{"formula": "ZnGePAs", "sg": "I212121", "case": "-1% uniaxial strain along [010]", "xc": "GLLB-SC", "theoretical band gap [eV]": 1.07}
{"formula": "Sn3SeTe2", "sg": "P-3m1, #164", "xc": "revTPSS", "average volume per atom [Å³ per atom]": 29.9}
{"formula": "ScBi2FeO6", "sg": "C2/m, #12", "xc": "r²SCAN", "density of states within about 0.2 eV of the Fermi energy [states/eV per atom]": 0.085, "spin polarization around the Fermi energy [%]": 25.52, "largest on-site spin moment [μB]": 4.096}
{"formula": "GaInN2", "sg": "Pmn2_1, #31", "case": "Pm atomic arrangement with 50% mixed pairs", "xc": "DFT-LDA", "theoretical density [g/cm^3]": 6.806, "average distance from each atom to its closest neighbor [angstrom]": 1.974}
{"formula": "CoNiCuAl", "sg": "P4mm, #99", "xc": "EAM (force field)", "remark": "doubtful: it relaxed to a cell whose proportions differ from the given one's by over 8%; without LO-TO splitting", "top zone-centre optical mode [1/cm]": 289}
{"formula": "ZrTiN2", "sg": "P-6m2, #187", "xc": "PET-MAD-S 1.6 (machine-learned potential)", "remark": "without LO-TO splitting", "top zone-centre optical mode [1/cm]": 676}
{"formula": "HfRuV2S8", "sg": "P2/m, #10", "xc": "DFT-LDA", "avg. NN distance at the Ru site (6 neighbors) [angstrom]": 2.325}
{"formula": "HfSi5N8", "sg": "R-3m, #166", "case": "using the GeSi5N8 cell parameters", "xc": "HSE06@PBE", "theoretical minimum vertical band gap [eV]": 3.195}